Simulation summary

PBEsol run on Ba3Ti2InO9 in P-3m1 finished: density of states within about 0.4 eV of the Fermi energy = 0.595 states/eV per atom, spin polarization near the Fermi level = -19.43 %, highest spin moment of any atom = 0.139 μB
r2SCAN+rVV10 run on MoZnInF6 in P312, (11-20) surface, 11.0-Å-thick slab (remark: doubtful: it includes the strain energy of another functional's geometry) finished: surface energy σ = 0.61 J m⁻²
HSEsol run on Hf3Zn2In in P4/mmm, (110) surface, 8.5-Å-thick slab finished: E_vac − E_F = 3.99 eV
PBEsol+DMFT run on LaMn2SiN in Cmcm, (100) surface, 3.8 Å film (remark: not the ground state) finished: largest paramagnetic-state d-shell local moment at long times = 2.754 μB, max. instantaneous d moment = 3.141 μB
r2SCAN run on fcc nickel, point defect Rh_Ni, sublattice concentration 1/27 (remark: doubtful) finished: net spin magnetization integrated over the cell = 20.85 μB
r2SCAN+SOC run on V3PtN in C2/m (remark: doubtful: it includes the strain energy of another functional's geometry) finished: ΔH_f = -0.83 eV per atom
HSE12s run on Sc4TiAs5, (100) film, about 8 Å thick ({310} on the underlying cubic axes) finished: E_vac − E_F = 3.96 eV
r2SCAN run on AgSbSe3 in C2/m finished: ΔH_f = -0.15 eV per atom
PBEsol run on CrIr7 in Fm-3m, point defect Pt_Ir (next to 12 Ir), sublattice concentration 1/28 (remark: doubtful) finished: net spin magnetization integrated over the cell = 5.213 μB
r2SCAN run on BaCa3Ge2 in Pmc21, (110) surface, 4.3-Å-thick slab finished: surface energy σ = 0.67 J m⁻²
revTPSS run on CdWSe4 in Pnc2 finished: calculated band gap = 0.00 eV
PBEsol run on Cd4ZnTe5 in I-4, (100) surface, 5.1-Å-thick slab finished: electron affinity (EA) = 3.82 eV